DFT results

Calculations on Mn3Fe13 (space group Amm2, orthorhombic) with r2SCAN yield a magnetization M of 2.3 Bohr magnetons per atom.
Calculations on a Zr2N2S(01-11) slab (space group P-3m1, trigonal) with r2SCAN yield an E_surf of 1.1 J m-2.
Calculations on CaMg2(PO4)2 (space group P-3, trigonal) with r2SCAN yield a volume of 13 Å3/atom.
As measured, CrVO4 (Cmcm) has a Néel temperature of 50 K. Calculations on orthorhombic chromium(III) vanadate (space group Cmcm, orthorhombic) (transition: Néel) with HSE06 fit to orders, Monte Carlo yield a T_N from exchange constants fitted to HSE06 energies of spin configurations of 29 K.
Calculations on PtAgBi2 (space group P-3m1, trigonal) with r2SCAN+rVV10 yield a magnetization M of 0.0 Bohr magnetons per atom.
Calculations on BaNiIr2 (space group R3m, rhombohedral) with r2SCAN (remark: the magnetic order is undecided) yield a magnetization M of 0.0 Bohr magnetons per atom.
Calculations on SnV6O12 (space group P-1, triclinic) with r2SCAN+U yield a calculated density of 4.59 g/cc and a decomposition energy (negative if stable) of 73 meV atom⁻¹.
With AFQMC on cohesion (against r2SCAN), we obtain for cubic K2LiAlF6 (space group Fm-3m, cubic) a cohesive energy correction ΔE_coh from AFQMC of 0.03 eV per atom.
With r2SCAN, we obtain for a MnPt2Al4(11-20) slab (space group R-3m, rhombohedral) a work function of 4.7 eV.
Calculations on FeGa6Sn2 (space group Amm2, orthorhombic) with r2SCAN yield a volume of 19 Å3/atom.
With diffusion Monte Carlo on cohesion (with LDA's fixed nodes), we obtain for hexaboron monoxide (space group R-3m, rhombohedral) an E_coh (DMC) of 6.28 eV per atom.
Calculations on AuCrO4 (space group P-1, triclinic) with r2SCAN+U yield a calculated direct band gap of 0.83 eV.
When Mn3Ga (I4/mmm) is measured, the saturation moment per atom is 0.25 μB (tetragonal D0_22, approximate value). Calculations on Mn3Ga (space group I4/mmm, tetragonal) with r2SCAN yield a magnetization M of 0.9 Bohr magnetons per atom.
Calculations on CsTb2Ag3Se5 (space group Cmcm, orthorhombic) with HSE06 (remark: 4f levels left out) yield a calculated bandgap energy of 2.1 eV.
With r2SCAN, we obtain for Nb2Cr2C3 (space group P4/mmm, tetragonal) a magnetization M of 0.0 Bohr magnetons per atom.
With r2SCAN, we obtain for Mn2Al13 (space group P-1, triclinic) a calculated density of 3.27 g/cc, a decomposition energy (negative if stable) of 62 meV atom⁻¹, an E_coh per atom of 3.61 eV per atom and a total density of states (TDOS) at E_F of 0.37 per eV per atom.